Bi2Si2O7 (C2/m) (+1% (001) biaxial strain, out-of-plane dimension fixed) was studied in DD-r2SCANH, where its calculated smallest direct gap equals 4.310 eV.
Ba2SrZr2PbO9 (P-3m1) was studied in HSE, where its volume equals 15 Å³/atom.